At the r2SCAN+rVV10 level, Mg3ZnSe4 (P-43m) shows a hull distance of 31 meV per atom, a cohesive energy of 3.52 eV per atom and a mass density of 3.75 g cm⁻³.
According to r2SCAN with HSE06 band edges, a substitutional fluorine impurity at the oxygen site in ordered Sr<sub>0.75</sub>Ca<sub>0.25</sub>O (Cmmm, orthorhombic) (4i site at (0, 0.26, 0)) has an E(0/+) - E<sub>VBM</sub> of 4.79 eV and an E<sub>CBM</sub> - E(0/+) of 0.02 eV.